First-principles data

r2SCAN meta-GGA predicts that a random mixed crystal of Ru₀.₂₅Ti₀.₇₅O₂ [P4₂/mnm] has a mean nearest neighbour distances (Ru–O) of 1.98 Å and a mean nearest neighbour distances (Ti–O) of 1.96 Å.
r2SCAN meta-GGA predicts that a random mixed crystal of Sr₀.₃Ba₂.₇V₂O₈ [R3̄m] has a mean nearest neighbour distances (Sr–O) of 2.77 Å and a mean nearest neighbour distances (Ba–O) of 2.85 Å.